Simulation summary

FeCo7 (P-6m2), (11-20) surface, 4.9 Å film
functional: PBEsol
work function: 4.53 eV

AuBi₂Cu₃Sn₂ (P3m1, No. 156)
functional: PBEsol
heat of formation: -0.02 eV per atom

YCoAl2 (Cmcm)
functional: PBEsol
calculated bandgap energy: 0.00 eV

GeMgTa (P4/nmm, No. 129)
functional: vdW-DF3-opt2
remark: doubtful: it includes the strain energy of another functional's geometry
heat of formation: -0.25 eV per atom

As₂La₂Rh (11-20) (P6₃/mmc, No. 194), 8.5 Å film
functional: EV93
work function: 3.14 eV

AuCaInMg (Cmc2₁, No. 36)
functional: r2SCAN
DOS within ~0.2 eV of E_F: 0.400 states/eV per atom

Au₃Ba₂ (R-3m, No. 166)
functional: PBEsol
heat of formation: -0.65 eV per atom

rhombohedral perovskite CuLaO₃, lanthanum-site lutetium, 1 in 8
functional: r2SCAN+SOC
DOS within ~0.4 eV of E_F: 0.254 states/eV per atom

HfOZr (P2/m, No. 10)
functional: HSE06
calculated bandgap energy: 0.00 eV

IrNi₃Sc₂ (R-3m, No. 166)
functional: HSE06
heat of formation: -0.60 eV per atom

CsI₃Yb (001) (Pnma, No. 62), 8.3 Å film
functional: BEEF-vdW
remark: doubtful: it includes the strain energy of another functional's geometry
specific surface energy: 0.22 J m⁻²

Co₃Ni₃Si₄ (Pmm2, No. 25)
functional: PBEsol+DMFT
largest long-lived d-shell local moment in the paramagnetic state: 0.381 Bohr magnetons
max. instantaneous d moment: 1.440 Bohr magnetons